According to r2SCAN, Mg2ScO2(PO4) [C2/c] has an electron DOS effective mass of 19 m0, an effective conduction band density of states (300 K) of 2.1e+21 cm⁻³, a ΔE to next CB of 0.00 eV, an effective hole mass of 4.9 m0, an effective hole mass for density of states calculations of 8.5 m0 and an effective density of states for holes at T = 300 K of 6.3e+20 cm⁻³. At the r2SCAN level, Sc2TiO5 [Cmc21] shows an electron DOS effective mass of 7.4 m0, an effective conduction band density of states (300 K) of 5.1e+20 cm⁻³, a ΔE to next CB of 0.00 eV, an effective hole mass of 1.8 m0, an effective hole mass for density of states calculations of 2.7 m0 and an effective density of states for holes at T = 300 K of 1.1e+20 cm⁻³.